Computed values

At the rev-vdW-DF2 level, Al(CH3)2 on the Al-terminated CuAl2(001) slab (θ phase, initial N adatom density 10.9 per nm²) (A = 1.46 nm²) (remark: the surface itself rearranges; may include a further rebuilding of the surface) shows a shortest Al(adsorbate)–Al(surface) bond length of 2.65 Å, a longest Al-C bond length in the adsorbate of 1.99 Å and a carbon–hydrogen bond length in the adsorbate of 1.10 Å.

At the rev-vdW-DF2 level, AlClI adsorbed on Al/Sc-terminated Al3Sc(111) shows a shortest Al(adsorbate)–Al(surface) bond length of 2.66 Å, a nearest-neighbour Al_ads–Sc_surf distance of 2.98 Å, a nearest-neighbour I_ads–Sc_surf distance of 3.01 Å, an aluminum–chlorine bond length in the adsorbate of 2.13 Å and an aluminum–iodine bond length in the adsorbate of 2.67 Å.